## gas-phase reaction GeH3(OEt) → GeH3 + OEt
PBE0-D3(BJ) results
remark: not checked against measurements
DH_298 (bond dissociation enthalpy): 341.4 kJ mol⁻¹
ΔS(298 K, 1 bar) for the reaction: 174 J/(mol K)